compound & space group & theory & result \\
\hline
cubic Cs2AgInAt6 & Fm-3m & r2SCAN+rVV10 & solar absorptance αs (opaque) 81 %; daylight transmittance of a 10 nm film 81 %; average interband dielectric loss factor ε″ over the 800–2500 nm band 3.2 \\
K2InSb & Pbcm & r2SCAN+rVV10 & solar absorptance αs (opaque) 63 %; daylight transmittance of a 10 nm film 38 %; width of the energy range where the principal components of Re ε differ in sign 0.00 eV; average interband dielectric loss factor ε″ over the 800–2500 nm band 7.7 \\
orthorhombic VPN3 & Amm2 & DFT-r2SCAN & solar absorptance αs (opaque) 73 %; daylight transmittance of a 10 nm film 57 %; width of the energy range where the principal components of Re ε differ in sign 0.05 eV; average interband dielectric loss factor ε″ over the 800–2500 nm band 2.8 \\
tetragonal Cu3AsO4 & I-42m & DFT-r2SCAN & solar absorptance αs (opaque) 79 %; daylight transmittance of a 10 nm film 72 %; width of the energy range where the principal components of Re ε differ in sign 0.00 eV; average interband dielectric loss factor ε″ over the 800–2500 nm band 6.8 \\
tetragonal ZrTi2InB & P4/mmm & DFT-r2SCAN & solar absorptance αs (opaque) 50 %; daylight transmittance of a 10 nm film 15 %; average interband dielectric loss factor ε″ over the 800–2500 nm band 17 \\
rhombohedral CaEuTe2 & R-3m & r2SCAN+rVV10 & solar absorptance αs (opaque) 78 %; daylight transmittance of a 10 nm film 81 %; width of the energy range where the principal components of Re ε differ in sign 0.00 eV; average interband dielectric loss factor ε″ over the 800–2500 nm band 2.1 \\
monoclinic HfZrTiPd4P4 & Pm & DFT-r2SCAN & solar absorptance αs (opaque) 48 %; daylight transmittance of a 10 nm film 23 %; width of the energy range where the principal components of Re ε differ in sign 0.00 eV; average interband dielectric loss factor ε″ over the 800–2500 nm band 26 \\
hexagonal Y3Ag3Ge2Si & P-62m & DFT-r2SCAN & solar absorptance αs (opaque) 51 %; daylight transmittance of a 10 nm film 24 %; width of the energy range where the principal components of Re ε differ in sign 0.00 eV; average interband dielectric loss factor ε″ over the 800–2500 nm band 19 \\